{"formula": "double perovskite O6OsSr2Y", "xc": "r²SCAN", "unsigned on-site spin magnetic moment (Os, w/ SOC) [μB]": 1.33}
{"formula": "O4RuTa", "sg": "I41md, No. 109", "xc": "r²SCAN", "unsigned on-site spin magnetic moment (Ru, w/ SOC) [μB]": 0.59, "total spin moment M_spin with spin–orbit coupling (SOC) [μB per formula unit]": 1.00}
{"formula": "FeUO4", "sg": "Pca21", "xc": "r2SCAN+U", "unsigned on-site spin magnetic moment (Fe, w/ SOC) [μB]": 3.41}
{"formula": "Br6EuU", "sg": "C2/c, No. 15", "xc": "r2SCAN+rVV10", "unsigned on-site spin magnetic moment (Eu, w/ SOC) [μB]": 6.66, "unsigned on-site spin magnetic moment (U, w/ SOC) [μB]": 2.01, "total spin moment M_spin with spin–orbit coupling (SOC) [μB per formula unit]": 2.14}
{"formula": "AuPd4", "sg": "Immm, No. 71", "xc": "r²SCAN", "unsigned on-site spin magnetic moment (Pd, w/ SOC) [μB]": 0.30, "total spin moment M_spin with spin–orbit coupling (SOC) [μB per formula unit]": 1.20}
{"formula": "Co3Pt4Rh", "sg": "Pmma, No. 51", "xc": "r²SCAN", "unsigned on-site spin magnetic moment (Co, w/ SOC) [μB]": 2.24, "unsigned on-site spin magnetic moment (Rh, w/ SOC) [μB]": 0.80, "unsigned on-site spin magnetic moment (Pt, w/ SOC) [μB]": 0.37, "total spin moment M_spin with spin–orbit coupling (SOC) [μB per formula unit]": 8.55}
{"formula": "NiPd2Pt6", "sg": "C2/m, No. 12", "xc": "r²SCAN", "unsigned on-site spin magnetic moment (Ni, w/ SOC) [μB]": 1.09, "unsigned on-site spin magnetic moment (Pd, w/ SOC) [μB]": 0.14, "unsigned on-site spin magnetic moment (Pt, w/ SOC) [μB]": 0.22, "total spin moment M_spin with spin–orbit coupling (SOC) [μB per formula unit]": 2.57}
{"formula": "CoMn2Te4", "sg": "Fd-3m, No. 227", "xc": "r²SCAN", "unsigned on-site spin magnetic moment (Co, w/ SOC) [μB]": 2.10, "unsigned on-site spin magnetic moment (Mn, w/ SOC) [μB]": 4.02, "total spin moment M_spin with spin–orbit coupling (SOC) [μB per formula unit]": 5.32}